Formula & Space group & Case & Functional & Remark & Result \\
\hline
hydrolysis of the Hf–O bond in the HfO$_2$ cluster model Hf(OH)$_3$-OHf(OH)$_3$ by H2O in aqueous solution & - & model with 6 extra explicit waters, bond hydrolysis in pure water & ωB97M-V/SMD//B3LYP-D4 & this method missed its lab check; includes the metal's uptake of water; the metal may hold too few waters; forms with a further bridge, which can be much lower, were left out & reactant complex (RC) electronic energy relative to infinitely separated reactants -202.1 kJ mol⁻¹; transition-state electronic energy for Hf–O bond cleavage relative to separated reactants -154.6 kJ mol⁻¹; ΔE$_{el}$(separated reactants → product complex) -165.9 kJ mol⁻¹ \\
Al(CH$_3$)/NiAl(100) adlayer system with Al termination & - & periodic surface cell of 1.0 square nanometres & optB88-vdW//rev-vdW-DF2 & not checked against measurements; at best metastable in rev-vdW-DF2; a forced packing, past saturation & ΔE$_f$ per adsorbate at 11.0 nm^-2 vs. Al(s), CH$_4$(g), H$_2$(g), mean 0.44 eV \\
a-InGaZnO (In:Ga:Zn = 5:1:6) & - & O atom (bonded to 2 In and 2 Zn; 2.83 Å from the defect) at an O vacancy with one H 3.3 Å away (charge -1; as H on metal; the missing O was bonded to 2 In and 2 Zn; the metals nearest to the vacant site are In at 1.6 Å, Zn at 1.8 Å, Zn at 2.0 Å, Zn at 2.3 Å and Zn at 3.6 Å) & r2SCAN & such values missed their lab check; a learned potential made the glass; it may ionize in a larger cell; metals trap two of the electrons, and in HSE06 such forms are almost never as stable as charge +1 & NQCC C_Q for ¹⁷O -2.77 MHz; η$_Q$ 0.29 \\
an N vacancy near the interface of SiO2 on the polar faces of GaN & - & 3.2 Å into the GaN from interface 2, the N face, (000-1), of GaN against SiO2, at a site bonded to 4 Ga & HSE06 & one site in one model & total spin moment in charge state -1 0.00 Bohr magnetons; d$_{min}$(Ga–Ga) across the vacancy, q = -1 2.72 Å \\
zinc-blende GaP & F-43m & Zr on Ga's site, charge -1, spin 1, about Td symmetry, nucleus: P with 4 Ga at 2.35 to 2.36 Å, 9.74 Å from the atom with the most spin, mean of 12 alike & HSE06 & the isotropic part lacks core polarization & A$_{iso}$(³¹P) 2.23 MHz; axial hyperfine parameter b of phosphorus-31 (with A∥ = a + 2b) 0.12 MHz \\
near-interface O vacancy in GeO$_2$/Ge(001) & - & at a depth of 4.8 Å in amorphous GeO$_2$ from interface 1, 2-fold coordinated by Ge & HISS & one site in one model; not converged with the cell's size; the same calculation in HSE06 missed its lab check & effective electron correlation energy, U_eff, of the defect in charge state +1 0.96 eV \\
beta-Si$_3$N$_4$ & - & complex of a nitrogen vacancy and an oxygen atom occupying a nitrogen lattice site (V$_\text{N}$–O$_\text{N}$), on N bonded to 3 Si at 1.73 Å on average and N bonded to 3 Si at 1.74 Å on average, magnetization 0 μB per cell at charge +2 and 1 μB per cell at charge +1, not the lowest-energy form at charge +2 & HISS & one charge is never the lowest (negative U); the pair isn't bound at some charges; such values missed their lab check & photon energy of vertical emission on electron capture at charge +2, if radiative 2.35 eV; E$_{abs}$ for electron photoemission to the conduction band from q = +1 (vertical) 5.91 eV; vertical luminescence energy for valence-band hole capture, initial defect charge +1 0.71 eV; vertical optical transition energy for hole ionization at q = +2 4.27 eV \\
Al–O bond cleavage in AlF$_2$(H$_2$O)-OAl(OH)$_2$(H$_2$O) (a cluster model of Al$_2$O$_3$) by OH⁻ in aqueous solution & - & 3 extra explicit H2O, [etchant] = 1 M, hydrolysis pathway & r2SCAN-D4/SMD//B3LYP-D4 & this method missed its lab check; the metal has fewer neighbors than in many solids, so may react far more easily than its film; the metal may hold too few waters; ωB97M-V's barriers on metals are below measured ones; forms with a further bridge, which can be much lower, were left out & Gibbs energy of activation at 25 °C taken as the largest increase from the reactants or any preceding minimum 21.1 kJ mol⁻¹; common logarithm of the transition-state theory (TST) rate per bond per second in 1 molar etchant at 25 °C 9.1 \\
SiH$_3$_ad on the Si termination of tetragonal MoSi$_2$(112) already bearing I adatoms at an areal density of 5.6 nm⁻² & - & periodic surface cell of 1.24 square nanometres & RPBE//rev-vdW-DF2 & the same calculation in rev-vdW-DF2 missed its lab check on clean surfaces; the surface itself rearranges; the search may have missed a lower arrangement of the layer & reaction energy of formation from gaseous SiH$_4$ and gaseous H$_2$ 0.82 eV; weakening of adsorption relative to the clean surface (positive if weaker) 1.33 eV \\
Ru & P6$_3$/mmc & (0001) cleavage with Co replacing Ru atoms at the fracture plane, 7.9 Co atoms/nm² (1 per 2 primitive in-plane cells), charge-neutral supercell, cleavage plane between atomic layers 2.13 Å apart, Co in the crystal prior to cleavage & r2SCAN & - & partial charge on cobalt from Bader analysis 0.18 e; minimum Co-Ru distance 2.593 Å; Co site moment, m(Co) 1.65 Bohr magnetons; expansion perpendicular to the sheet -0.16 Å \\
clean Si(111)-(2×2) with adatoms & - & reaction H2Se(g) → SeH* + H* (dissociative adsorption; SeH goes to the Si adatom and H to the Si rest atom) at an adatom and the nearest rest atom (bare Si and bare Si), 1.54 nm² simulation cell & r2SCAN+rVV10 & its electronic state is in doubt; the surface has already gained unpaired spins & change in zero-point energy on adsorption, before reaction 0.07 eV \\
wurtzite GaN & - & beryllium atom occupying a gallium lattice site (Be$_\text{Ga}$), charge 0, spin 1/2, about C3v symmetry, nucleus: N with 1 Be at 1.71 Å and 3 Ga at 1.95 to 1.97 Å, 3.31 Å from the atom with the most spin, mean of 3 alike & r2SCAN on HSE06 geometries & - & ¹⁴N nuclear quadrupole coupling constant -0.91 MHz; ∫(ρ↑ − ρ↓) dV over the atom's Voronoi cell 0.022 electrons \\
amorphous In-Zn oxide (In:Zn = 5:1) & - & metal atom (of those within 4 Å) whose 1s level changes most at interstitial H (charge +1) & r2SCAN & such values missed their lab check, which had only other elements; a learned potential made the glass; some sites include a lasting rearrangement of the glass & site-averaged magnitude of C_Q for ¹¹⁵In (21 sites with In in that position) 212 MHz; lowest absolute value of C_Q(¹¹⁵In) across 21 sites occupied by indium 71 MHz; magnitude of the ¹¹⁵In NQCC C_Q, highest of 21 In-occupied sites 326 MHz; SD (1σ) of abs(C_Q) for ¹¹⁵In over 21 In sites 80 MHz; unsigned ¹¹⁵In QCC (C_Q), avg. of the 3 sites with In–O CN of 4 231 MHz; unsigned ¹¹⁵In QCC (C_Q), avg. of the 11 sites with In–O CN of 5 253 MHz \\
4H-SiC & - & osmium atom occupying a silicon lattice site (Os$_\text{Si}$), 4H polytype, charge +2, spin 1, on the quasi-cubic site of Si, about C3v symmetry, nucleus: Si with 4 C at 1.86 to 1.94 Å, 3.11 Å from the atom with the most spin, mean of 3 alike & PBEsol on HSE06 geometries & the isotropic part lacks core polarization & ²⁹Si isotropic hf coupling (A$_{xx}$ + A$_{yy}$ + A$_{zz}$)/3 -21.3 MHz; axial spin-dipolar term b of the ²⁹Si A-tensor (A∥ = a$_{iso}$ + 2b) -2.90 MHz \\
SiH$_2$I$_2$_ad on the Si termination of tetragonal WSi$_2$(112) already bearing I adatoms at an areal density of 5.6 nm⁻² & - & periodic surface cell of 1.24 square nanometres & r2SCAN+rVV10//rev-vdW-DF2 & the same calculation in rev-vdW-DF2 missed its lab check on clean surfaces; the surface itself rearranges; the layer has a lower arrangement that the search missed; may include a further rebuilding of the surface & binding energy to the surface (negative if bound) -0.55 eV; weakening of adsorption relative to the clean surface (positive if weaker) 0.11 eV \\
AlMe2(OiPr) adsorbed on bare hexagonal La2O3(0001) & - & associative (non-dissociative) adsorption at 0.83 nm⁻² & r2SCAN+rVV10 & - & E$_{def}$,surf 0.30 eV; energy cost of distorting the adsorbate from its free geometry to its adsorbed geometry 0.72 eV; ΔE$_{int}$ of the deformed adsorbate and slab -4.13 eV; dispersion component of the adsorption energy from the nonlocal correlation functional -0.55 eV \\
hydrolysis of the Si–Ge bond in the SiGe cluster model Si(OH)$_3$-Ge(SiH$_3$)$_3$ by H2O in aqueous solution & - & associative mechanism, in pure water, 3 extra water molecules treated explicitly & r2SCAN-D4/SMD//B3LYP-D4 & this method missed its lab check; the change with temperature is unreliable; ωB97M-V's barriers for Ge and SiGe are far above those from measured etch rates & log10 of the Eyring rate constant per bond (s⁻¹) in pure water at 80 °C 3.4; log10 of the Eyring rate constant per bond (s⁻¹) in pure water at 160 °C 3.6 \\
Ta & Im$\bar{3}$m & randomly distributed substitutional Ti on Ta sites, 6.0 defects per 100 lattice sites & PBEsol & - & crystal density 16.4 g/cm^3; ΔV/V$_0$ vs. the defect-free crystal with equal site count (uncertainty ≥ 0.5 percentage points) -0.4 % \\
β-Ga$_2$O$_3$ & C2/m & complex of a zinc atom occupying a gallium lattice site and a silicon atom occupying a gallium lattice site (Zn$_\text{Ga}$–Si$_\text{Ga}$), charge +1, at a 4-fold site of Ga, C1 symmetry, local vibrational mode: the 3rd highest of 4, mainly a stretch of O-Si & RPBE at r2SCAN's lattice & its lab check passed, but had no case like this & ω$_{harm}$ 842 cm^-1 \\
clean c-TaN(100) with a distorted structure & - & C atom (bonded to 3 H and Al) of intact adsorbed AlMe2Cl, 0.65 nm⁻² coverage & RPBE ΔSCF on r2SCAN+rVV10 geometries & its lab check passed, but had no case like this; the thin slab distorts; the surface is metastable, as it has a lower form; the slab is probably too thin, so it may be 0.4 eV off; the hole is probably overscreened in this small cell & C 1s core-level binding energy relative to E$_F$ (calibrated against one experimental peak) 284.63 eV \\
amorphous In-Zn-O with In:Zn = 1:5 & - & Zn atom (bonded to 3 O at 1.84 to 1.97 Å), sample 6, generated by quenching, no defect introduced & r2SCAN with semicore states & such values missed their lab check; a learned potential made the glass & ⁶⁷Zn NMR quadrupolar coupling parameter C_Q 53.5 MHz \\
grain boundary diffusion of H along the Σ5 (210)[001] symmetric tilt grain boundary in fcc Al & - & - & RPBE & the same calculation in r2SCAN missed its lab check & hydrogen interstitial migration energy in the [001] direction 0.23 eV; hydrogen interstitial migration energy in the [1$\bar{2}$0] direction 0.23 eV \\
OH-containing amorphous SiO$_2$ (OH/Si molar ratio 1/6, cell composition Si$_{36}$O$_{75}$H$_6$) & - & one NO molecule, most stable site in a single supercell, center 3.14 Å from the nearest unperturbed host atom, shortest guest–host distance d(N–H) = 2.10 Å & r2SCAN on r2SCAN+rVV10 geometries & not checked against measurements; the glass is a bond-switching model; the search can miss sites where the gas takes an electron or reacts & solution energy (relative to the free gas, negative if bound) -0.17 eV \\
amorphous In-Ga-O with In:Ga = 3:1 & - & O atom (bonded to 2 In and 1 Ga; 3.92 Å from the defect) at interstitial H (charge -1; as a hydroxyl; nearest metals In at 2.5 Å, In at 2.5 Å, In at 2.8 Å, In at 3.0 Å and In at 3.3 Å) & r2SCAN & such values missed their lab check; a learned potential made the glass; it may ionize in a larger cell; metals trap two of the electrons, and in HSE06 such forms are almost never as stable as charge +1; includes a lasting rearrangement of the glass & NQCC C_Q for ¹⁷O 4.53 MHz; η$_Q$ 0.81 \\
zinc-blende AlSb & - & hydrogen atom occupying an antimony lattice site (H$_\text{Sb}$), uncharged, H shifted off its lattice site, akin to an interstitial next to a vacancy, 1E20 defects per cm³ & r2SCAN + T-matrix and Boltzmann transport & this method missed its lab check; rough, as an atom is too loosely held to be harmonic & lattice thermal conductivity κ$_L$ at room temperature for a boundary mean free path of 20 nm 3.27 W/(m·K); lattice thermal conductivity κ$_L$ at room temperature for a boundary mean free path of 100 nm 5.07 W/(m·K); lattice thermal conductivity κ$_L$ at room temperature for a boundary mean free path of 1000 nm 6.98 W/(m·K) \\
gaseous AsHEt & - & name: ethylhydridoarsenic & G0W0@ωB97X-D3(BJ)//ωB97X-D3(BJ) & not checked against measurements & BE of occupied level 13 (levels counted from the highest, degeneracies grouped) 24.5 eV \\
gas-phase dissociative electron attachment e⁻ + Hf(NMe2)3(OSiH3) → Hf(NMe2)3 + SiH3O⁻ & - & - & r2SCAN-D4//ωB97X-D3(BJ) & not checked against measurements & thermochemical reaction threshold ΔE(0 K) 2.88 eV \\
CuAu-I ordered InGaAs$_2$ & - & complex of an interstitial hydrogen atom and an arsenic vacancy (H$_\text{i}$–V$_\text{As}$), In and Ga in alternate (001) planes (the real alloy is mostly random), charge +2, C2v symmetry, local vibrational mode: the highest of 3, an asymmetric In-H-In stretch & RPBE at r2SCAN's lattice & the structure may be metastable in r2SCAN; rough, as the stretch pulls hard on its neighbours & harmonic mode frequency ω (64-site supercell, Brillouin zone sampled at one point) 968 cm^-1 \\
pristine TiN(100) & - & N atom (in C10H24N3W; bonded to C and W) of the adsorbed product of the step W(NtBu)2(NMe2)2 → W(NtBu)2(NMe2)* + NMe2*, 0.86 nm⁻² coverage & r2SCAN ΔSCF on r2SCAN+rVV10 geometries & not checked against measurements; the product may have lower forms & core-level N 1s binding-energy shift (relative to N bonded to C and W in gaseous W(NtBu)2(NMe2)2, after adding the adsorbate-free surface's work function) -1.93 eV; initial-state part of the N 1s shift (relative to N bonded to C and W in gaseous W(NtBu)2(NMe2)2, after adding the adsorbate-free surface's work function) 0.05 eV; final-state (screening) part of the N 1s shift (relative to N bonded to C and W in gaseous W(NtBu)2(NMe2)2, after adding the adsorbate-free surface's work function) -1.98 eV \\
clean Nb(110) & - & ordered monolayer of the thiol C18H38S (R-SH → RS* + ½ H2, R = octadecyl), 4.34 molecules/nm², 1 per cell & rev-vdW-DF2 & this kind of calculation missed its lab check & film thickness from the topmost atom of the uncoated substrate to the topmost atom of the monolayer, ignoring hydrogen 20.5 Å \\
gaseous MgPhCl & - & name: chloro(phenyl)magnesium & ωB97M-V without VV10//ωB97X-D3(BJ) & - & dipole moment μ 2.09 D \\
the reactant complex of the gas-phase protolysis AlH(CH3)2 + CH3CH(CH3)OH → Al(CH3CH(CH3)O)(CH3)2 + H2 & - & singlet & ωB97X-D3(BJ) & - & hydrogen–hydrogen distance for the bond formed by the reaction 2.70 Å; H–H Mayer bond order (bond formed in the reaction) 0.00 \\